Bi3PtGe2O11 (P222); DFT-r2SCAN; volume per atom 11.7 Å^3/atom
MgInAlTe4 (I-4); r2SCAN+rVV10; volume per atom 33.5 Å^3/atom